First-principles data

S on Si's site with added H near the interface of HfO2/SiO2 on Si0.75Ge0.25(001) strained to Si, 2.5 Å into the Si0.75Ge0.25 from interface 1, the upper (001) face of Si0.75Ge0.25 against SiO2
functional: r2SCAN
remark: one site in one model; includes a wider rearrangement of the stack; not checked against measurements
binding energy (positive if bound) relative to interstitial H 6.6 Å into the Si0.75Ge0.25 (Fermi level at the VBM of Si0.75Ge0.25): 1.71 eV
binding energy (positive if bound) relative to interstitial H 6.6 Å into the Si0.75Ge0.25 (Fermi level at mid-gap of Si0.75Ge0.25): 1.99 eV